With PBE+D3(BJ), we obtain for Zr₃HfS₂Se₆ [No. 6] (-1.5% uniaxial strain along [010]) an E_strain of 2.002 meV atom⁻¹ and a σ (uniaxial, tension positive) of -1.787 GPa.

Calculations on PbSiC₂ [No. 160] (-1% biaxial strain in the (0001) plane) with CHGNet 0.3.0+D3(BJ) (machine-learned potential) yield an E_strain of 1.853 meV atom⁻¹ and an average in-plane normal stress (+ tensile, − compressive) of -2.226 GPa.